Simulation summary

According to HSE06 on r²SCAN geometries, an O atom (bonded to 3 Ga; 3.32 Å from the defect) at an O vacancy holding two H (charge 0; as two H on metals; the missing O was bonded to 3 Ga; nearest metals Ga at 1.8 Å, Ga at 1.9 Å, Ga at 2.0 Å, Ga at 2.8 Å and Ga at 3.2 Å) in amorphous Ga2O3 (remark: such values missed their lab check; a learned potential made the glass) has a quadrupole coupling C_Q of ¹⁷O of 5.61 MHz.